Q: What does r2SCAN meta-GGA give for He trapped at a vacancy of Ni in Ni2Si (space group Pnma) (the lowest of the inequivalent Ni sites) (remark: not checked against measurements; includes the vacancy's move to another kind of site)?
A: The base-10 logarithm of the number of vacancies per host atom needed to bind half of the helium atoms at 100 °C is -40.5, the base-10 logarithm of the number of vacancies per host atom needed to bind half of the helium atoms at 400 °C is -22.7 and the base-10 logarithm of the number of vacancies per host atom needed to bind half of the helium atoms at 800 °C is -14.5.

Q: What does r2SCAN+rVV10 on rescaled r2SCAN geometries give for helium trapped by the nitrogen vacancy in NW (space group No. 221) (remark: not checked against measurements; a site further from the vacancy may bind it more)?
A: The base-10 logarithm of the number of vacancies per host atom needed to bind half of the helium atoms at 100 °C is -1.8, the base-10 logarithm of the number of vacancies per host atom needed to bind half of the helium atoms at 400 °C is -1.5 and the base-10 logarithm of the number of vacancies per host atom needed to bind half of the helium atoms at 800 °C is -1.4.